Calculated properties

According to r²SCAN, InAl3Sb2As2 [R3m] (-2.25% biaxial strain in the (0001) plane) has an energy relative to the unstrained cell of 11.59 meV/atom and a mean in-plane stress, positive in tension of -3.091 GPa.
At the PET-OMAD-S+D3(BJ) (machine-learned potential) level, ordered Mg0.125Zn0.875O [Cm] (-0.8% (100) biaxial strain) shows an energy relative to the unstrained cell of 0.769 meV/atom and a mean in-plane stress, positive in tension of -1.311 GPa.